Calculated properties

compound	space group	system	functional	result
Cd3Sn2PbAs3Sb3	#8	-	PET-OMat-S (machine-learned potential)	isotropic shear modulus μ (Hill approximation) 13.40 GPa; E_VRH 35.70 GPa; maximum zone-centre phonon frequency ω_max of the modelled cell 205.4 cm-1; mixing enthalpy with respect to R3m CdSnAsSb and R3m CdPbAsSb -1.194 meV atom⁻¹; VRH Poisson's ratio 0.332; polycrystalline longitudinal elastic wave velocity v_l 3.060 km s⁻¹
VCo4Ga3	-	(100) film, about 8 Å thick ({110} on the underlying cubic axes), with Ir for the outermost Co	MVS	vacuum work function 4.72 eV
Mg-Ag-Zn-Ga compound Mg4Ag4Zn7Ga	#5	far pair	DFT (LDA)	electronic density of states near the Fermi level (within about 0.4 eV) 0.294 states/eV per atom
MgMoF6	C2/m	sheet, 2 layers	HSE06+D3	average nearest-neighbor distance ⟨d_NN⟩ 1.959 Å; thickness between the outermost atoms 6.745 Å; mean interlayer spacing ⟨d⟩ 4.312 Å